First-principles data

Ba2ZnGa4Ge3 (space group P-4m2), neutral Ge-on-Ga antisite (site 3 of 3), 30-atom cell / HSE / density of states within about 0.4 eV of the Fermi level 0.238 states/eV per atom
LaTi14Se12 (space group Cm) / optPBE-vdW / density of states within about 0.4 eV of the Fermi level 0.829 states/eV per atom
La6Ge2AsTe3 (space group P-1) / GGA-PBEsol / density of states within about 0.4 eV of the Fermi level 0.303 states/eV per atom
tetragonal AlHf4Ni (space group #124), neutral nickel antisite on the aluminum site (Ni_Al), supercell of 24 atoms / HSE / density of states within about 0.4 eV of the Fermi level 0.921 states/eV per atom
trigonal Cl6TaTl2 (space group #164) / GGA-PBEsol / density of states within about 0.4 eV of the Fermi level 0.692 states/eV per atom / shear modulus (Hill average) 4.04 GPa / Young's modulus (Hill average) 10.96 GPa / elastic constant C11 35.91 GPa / elastic constant C12 13.29 GPa / elastic constant C13 2.47 GPa
Ruddlesden-Popper Mn2O7Sr3 / GGA-PBEsol (remark: not the ground state) / density of states within about 0.4 eV of the Fermi level 0.310 states/eV per atom / spin polarisation near the Fermi level 89.86 % / largest spin moment on one atom 2.423 μB
monoclinic S6Sc5 (space group #12) / r²SCAN / density of states within about 0.4 eV of the Fermi level 0.403 states/eV per atom
orthorhombic MnMoNb6 (space group #65) / r²SCAN / density of states within about 0.4 eV of the Fermi level 0.864 states/eV per atom
rhombohedral As3SeTe4Y8 (space group #166), neutral yttrium self-interstitial (Y_i), supercell of 32 atoms / HSE / density of states within about 0.4 eV of the Fermi level 0.389 states/eV per atom
TaMo3S7Se (space group P3m1), P substituting for Se, 1 in 4 / r2SCAN+D3(BJ) / density of states within about 0.4 eV of the Fermi level 0.276 states/eV per atom
IrAl3 (space group P63/mmc) / SG4 / density of states within about 0.4 eV of the Fermi level 0.231 states/eV per atom
tetragonal Ta8W (space group #139), neutral hydrogen interstitial (H_i), supercell of 27 atoms / HSE / density of states within about 0.4 eV of the Fermi level 0.906 states/eV per atom
tetragonal Co3IrPt4Si4 (space group #121) / GGA-PBEsol / density of states within about 0.4 eV of the Fermi level 0.790 states/eV per atom / energy of mixing from CoPtSi and IrPtSi in the P4/nmm structure 4.079 meV/atom
hexagonal BaPPd (space group #187), neutral barium monovacancy (V_Ba), supercell of 24 atoms / WC (remark: doubtful) / density of states within about 0.4 eV of the Fermi level 0.695 states/eV per atom
Ti2TaW3N6 (space group Pmm2), neutral N vacancy (next to 2 Ti and 4 W), 24-atom cell / r²SCAN / density of states within about 0.4 eV of the Fermi level 0.241 states/eV per atom
triclinic Au2Sb5Se6Si (space group #1), near pair / GGA-PBEsol / density of states within about 0.4 eV of the Fermi level 0.355 states/eV per atom